Computed values

Task: estimate the r2SCAN+rVV10 result for P6_3/mmc BN (0001) deposited on Fm-3m ZrO2 (111).
Answer: work of separation (WoS) 0.671 J/m², minimum atom–atom distance between film and substrate 1.51 Å and interface dipole potential step ΔV 0.213 eV

Q: What does r2SCAN+rVV10 give for the (111) Sc6Al2O surface in Fm-3m?
A: The surface energy per unit area is 1.49 J/m².

Q: What does DFT (r2SCAN) give for Pd8Ge in I4/mmm?
A: The ρ is 11.51 g/cm^3, the energy relative to the most stable decomposition products is 42 meV atom⁻¹, the E_coh is 4.24 eV per atom and the N(E_F) is 1.16 per eV per atom.

Task: estimate the hybrid DFT (HSE06) result for TeO3 in P-31c.
Answer: HSE06 minimum same-k energy spacing from the lowest conduction band to the next near the conduction band minimum (up to 5 eV) 2.63 eV

Q: What does r2SCAN+rVV10 with HSE06 band edges give for P63mc AlN(10-10) on Pmn21 Cu2CdSiS4(110)?
A: The ΔE_v (AlN relative to Cu2CdSiS4) is -1.82 eV and the ΔE_c (AlN relative to Cu2CdSiS4) is 1.46 eV.

Task: estimate the r2SCAN+rVV10 result for P-3m1 ZrTe2(0001) on P21/m V2O5(001).
Answer: minimum atom–atom distance between film and substrate 3.07 Å and interface dipole potential step ΔV -2.22 eV

Q: What does r2SCAN+rVV10 with HSE06 band edges give for P-42m AgIn5Se8(001) on Fd-3m Ge(100)?
A: The ΔE_v (AgIn5Se8 relative to Ge) is -1.29 eV and the ΔE_c (AgIn5Se8 relative to Ge) is -0.782 eV.

Q: What does r2SCAN+rVV10 give for Fm-3m CaF2 (110) deposited on Pnma CaSnO3 (100)?
A: The work of separation (WoS) is 1.16 J/m², the minimum atom–atom distance between film and substrate is 2.23 Å and the interface dipole potential step ΔV is -1.45 eV.

Task: estimate the r2SCAN with HSE06 band edges result for PtRh in contact with amorphous Al2O3 (remark: a learned potential made the glass; doubtful).
Answer: p-SBH 3.34 eV

Task: estimate the r2SCAN+rVV10 result for Fd-3m LaRu2 (100) deposited on Fm-3m LiF (100) (remark: this method failed a lab check: work of separation).
Answer: work of separation (WoS) 0.580 J/m²

Q: What does DFT (r2SCAN) give for Er2Ta3Ir15 in P4/mmm?
A: The ρ is 20.41 g/cm^3, the energy relative to the most stable decomposition products is 36 meV atom⁻¹ and the N(E_F) is 0.53 per eV per atom.

Task: estimate the DFT (r2SCAN) result for a Pt3Si/SiGe (001) Schottky junction.
Answer: interface energy E_int -0.121 J/m²

Q: What does r2SCAN+rVV10 give for F-43m AgI (100) deposited on C2/m CuNbO3 (110)?
A: The work of separation (WoS) is 0.480 J/m², the minimum atom–atom distance between film and substrate is 2.54 Å and the interface dipole potential step ΔV is -0.0259 eV.

Q: What does r2SCAN+rVV10 give for Nb (110) in contact with NaTaO3 (120)?
A: The interfacial spacing d is 1.27 Å.

Q: What does r2SCAN+rVV10 give for Fm-3m ScSb (100) deposited on 4H SiC (10-10)?
A: The minimum atom–atom distance between film and substrate is 2.19 Å and the interface dipole potential step ΔV is -0.522 eV.

Task: estimate the r2SCAN+rVV10 with HSE06 band edges result for the Fm-3m Au (111)/R-3c NdAlO3 (0001) contact, fit 4 (remark: this method failed a lab check: a barrier's change between two metals on one substrate; 4f levels left out).
Answer: n-SBH 2.15 eV and p-SBH 3.53 eV